Simulation summary

crystal; system; method; remark; isotropic hyperfine constant a_iso for P-31 on the atom carrying the most spin, charge state +1 [MHz]
P_Si–H complex near the Si(001)/SiO₂ interface; 7.8 Å into the Si from interface 1; hybrid DFT (HSE06); "one site in one model; this method missed its lab check"; 398.6